First-principles data

We ran optB88-vdW on the MgIn3Sn2 (010) surface (space group Cmmm, No. 65) (21.4 Å thin film) and found that its theoretical electronic band gap is 0.00 eV.
We ran PBEsol+DMFT on the Mn2Rh3Sb (10-10) surface (space group P-3m1, No. 164) (3.8 Å thin film) and found that its max. long-lived d moment (PM state) is 4.123 Bohr magnetons and its largest instantaneous d-electron local moment is 4.197 Bohr magnetons.
When a neutral H interstitial in MgHf2O5 (space group Cmc21) (32-atom cell) is calculated with HLE17, the net spin magnetisation per cell is 1 Bohr magnetons and the maximum local spin moment is 0.309 Bohr magnetons.
We ran WC on the KAsF6 (11-20) surface (space group R-3m, No. 166) (3.7 Å thin film) and found that its surface energy γ is 0.10 J/m2.
We ran DFT-PBEsol on a ruthenium-on-cobalt substitution (next to 9 Co and 3 Ni) in Co2NiAl (space group R3m, No. 160) (6.25% Ru doping) (remark: doubtful: the k-mesh, or the interpolation on it, may be too coarse) and found that its spin polarisation of the electronic states near the Fermi level is -33.91 % and its net spin magnetisation per cell is 22.75 Bohr magnetons.
When a ruthenium-on-platinum substitution in sudovikovite (PtSe2) (1 in every 9 substituted) is calculated with DFT (LDA), the average DOS within approximately ±0.4 eV of the Fermi level is 0.312 states/eV per atom.
When the V8Ni (100) surface (space group I4/mmm, No. 139) (17.4 Å thin film) is calculated with DFT (LDA) (remark: doubtful: the cells may be in different spin or electronic states, so their differences needn't come from the stated change), the average DOS within approximately ±0.2 eV of the Fermi level is 1.290 states/eV per atom.
We ran DFT-r2SCAN on a neutral vacancy on the silicon sublattice (site 1 of 3) in TiSi3O8 (space group Pmmm, No. 47) (36-site supercell) and found that its net spin magnetisation per cell is 3.959 Bohr magnetons and its maximum local spin moment is 0.476 Bohr magnetons.
We ran HISS on a neutral calcium antisite on the nickel site in CaPdNi3B (space group P6/mmm, No. 191) (36-site supercell) and found that its average DOS within approximately ±0.4 eV of the Fermi level is 0.247 states/eV per atom.
We ran DFT-r2SCAN on Ca2PtSi (space group P21/m, No. 11) and found that its average DOS within approximately ±0.4 eV of the Fermi level is 0.463 states/eV per atom.
We ran DFT-PBEsol on VWPd4 (space group P4/mmm, No. 123) and found that its bulk modulus B0 is 226 GPa.
When SrY3Zn4 (space group P4/mmm, No. 123) is calculated with WC, the average DOS within approximately ±0.4 eV of the Fermi level is 0.821 states/eV per atom.
We ran DFT-r2SCAN on a neutral Al-on-Hf antisite in Hf2NbAl (space group P4/mmm) (32-atom cell, from the pure elements) and found that its defect formation enthalpy ΔHf is -0.61 eV.
When the Al5Si (10-10) surface (space group P-62m, No. 189) (8.4 Å thin film) is calculated with DFT-r2SCAN, the surface energy γ is 1.04 J/m2.
When the Ag2Al (100) surface (space group P4/nmm, No. 129) (7.1 Å thin film) is calculated with WC (remark: doubtful), the average DOS within approximately ±0.2 eV of the Fermi level is 0.410 states/eV per atom.
We ran DFT-PBEsol on a neutral vacancy on the lithium sublattice in LiFePb2O6 (space group R3, No. 146) (40-site supercell) and found that its average DOS within approximately ±0.4 eV of the Fermi level is 0.302 states/eV per atom, its spin polarisation of the electronic states near the Fermi level is -67.16 %, its net spin magnetisation per cell is 5.913 Bohr magnetons and its maximum local spin moment is 1.480 Bohr magnetons.
We ran DFT-r2SCAN on a vanadium-on-titanium substitution (site 2 of 3) in Ti4Mo3Al9 (space group P4/mmm, No. 123) (1 in every 8 substituted) and found that its average DOS within approximately ±0.4 eV of the Fermi level is 0.590 states/eV per atom.
We ran DFT-HSE06 on the (100) surface of MgNiSi (space group P4/nmm) (7.7 Å film) and found that its E_vac − EF is 4.38 eV.
When a neutral yttrium antisite on the scandium site in Y3Sc2 (space group R-3m, No. 166) (Y-rich environment, 35 atoms per supercell) is calculated with DFT-r2SCAN, the defect formation enthalpy ΔHf is 0.18 eV.
When a neutral S vacancy (site 2 of 2) in SnSTe (space group R3m) (24-atom cell, from the pure elements) is calculated with DFT-HSE06 (remark: doubtful: it includes the strain energy of another functional's geometry), the defect formation enthalpy ΔHf is 1.07 eV.
When the VSn2 (0001) surface (space group P6222, No. 180) (9.7 Å thin film) is calculated with DFT-r2SCAN, the magnetic moment is 0.80 Bohr magnetons per atom.
We ran DFT-PBEsol on the Co3Al (11-20) surface (space group P-6m2, No. 187) (5.1 Å thin film) and found that its average distance from each atom to its closest neighbor is 2.353 Å, its distance between the top and bottom atomic planes of the slab is 4.304 Å and its shortest interatomic contact is 2.305 Å.
We ran SevenNet-l3i5 (machine-learned potential) on YCuAs2 (space group I4/mmm, No. 139) (remark: without LO-TO splitting) and found that its highest Γ-point phonon frequency is 191 cm-1.
When Cu6InO8 (space group Fm-3m, No. 225) is calculated with DFT (LDA), the average DOS within approximately ±0.4 eV of the Fermi level is 0.438 states/eV per atom.
When a neutral interstitial carbon atom in LaRh6Se8 (space group R-3, No. 148) (30-atom host supercell, chemical potentials taken from the elemental phases) is calculated with DFT-r2SCAN, the defect formation enthalpy ΔHf is 2.55 eV.
When the LaSeO3F (001) surface (space group P21/m, No. 11) (6.7 Å thin film) is calculated with DFT-HSE06, the surface energy γ is 0.40 J/m2.
When a palladium-on-platinum substitution in Ru2PtCuAl2 (space group P4/mmm, No. 123) (1 in every 4 substituted) is calculated with r2SCAN+SOC, the substitutional energy is 0.16 eV.
When the Ir4Rh5Ni (110) surface (space group P4/mmm, No. 123) (7.6 Å thin film) is calculated with DFT-r2SCAN, the magnetic moment is 0.20 Bohr magnetons per atom.
We ran DFT-PBEsol on Ir10CoAu (space group C2/m, No. 12) and found that its cell volume per atom is 14.0 Å3/atom.
When a bromine-on-selenium substitution in Mo2S2SeTe (space group P-6m2, No. 187) (1 in every 6 substituted) is calculated with r2SCAN+rVV10 (remark: doubtful), the substitutional energy is 1.13 eV.
When a neutral cobalt antisite on the calcium site in CaLaCo4 (space group F-43m, No. 216) (24-site supercell) is calculated with r2SCAN+rVV10, the average DOS within approximately ±0.4 eV of the Fermi level is 0.828 states/eV per atom, the spin polarisation of the electronic states near the Fermi level is -61.98 %, the net spin magnetisation per cell is 22.19 Bohr magnetons and the maximum local spin moment is 1.764 Bohr magnetons.
When AcGaF6 (space group R-3m, No. 166) is calculated with DFT-HSE06, the theoretical electronic band gap is 8.56 eV.